Calculated properties

crystal  symmetry  method  refractive index n along [100] at λ = 589 nm  refractive index at 589 nm for light polarized along b  refractive index n in the crystallographic c direction at λ = 589 nm
CsHoSiS4  P212121  r2SCAN+rVV10 shifted to the HSE06 gap  2.25  2.21  2.18